When an F atom (bonded to B, and to Hf of the surface; one of 2 alike) of intact adsorbed BF3 on clean m-HfO$_{2}$($\bar{1}$11) (surface coverage 0.76 nm⁻²) is calculated with r2SCAN+rVV10, the F–B bond length is 1.47 angstrom, the fluorine–hafnium bond distance to the surface is 2.30 angstrom and the height h above the top non-H atom of the adsorbate-free slab is 1.2 angstrom.